| compound | functional | remark | result |
|---|---|---|---|
| SrCaGe(001) [Pnma]/Ta3N5(001) [Cmcm] | r2SCAN+rVV10 | - | work of interfacial separation 1.95 J m⁻²; d_min (film–substrate) 2.15 Å; dipole-induced potential shift at the interface -0.690 eV |
| NbO(100) [Pm-3m]/BiCuS2(001) [Pnma] | r2SCAN+rVV10 with HSE06 band edges | this method failed a lab check: a barrier's change between two metals on one substrate | electron barrier height 0.365 eV; hole barrier height 0.837 eV |
| Na(100) [Im-3m]/V3B4(001) [Immm] | r2SCAN+rVV10 | - | work of interfacial separation 1.06 J m⁻²; d_min (film–substrate) 2.90 Å; contact potential difference V_CPD -1.41 eV |
| Co2Si(001) [Pnma]/Ca4Bi2O(001) [I4/mmm] | r2SCAN+rVV10 with HSE06 band edges | this method failed a lab check: a barrier's change between two metals on one substrate | electron barrier height 0.735 eV; hole barrier height 0.188 eV |